DFT results

Calculations on the point defect Sb_Zn in wurtzite ZnO (net spin 1 μB at charge +2 and 0 μB at charge +1) with HSE06 + one-dimensional multiphonon theory (remark: one charge is never the lowest (negative U); near or past the s-wave limit, so it only shows fast capture; such values missed their lab check badly, and real capture can be far faster) yield an electron-capture cross section of the +2 charge state at 300 K, direct multiphonon process of 8.3e-13 cm², an electron-capture cross section of the +2 charge state at 150 K, direct multiphonon process of 9.9e-13 cm², an electron-capture cross section of the +2 charge state at 450 K, direct multiphonon process of 8.7e-13 cm², a direct multiphonon electron capture coefficient at 300 K for the defect in charge state +2 of 2e-05 cm³/s and an activation energy of the electron capture cross-section near 300 K, charge state +2 of 0.00 eV.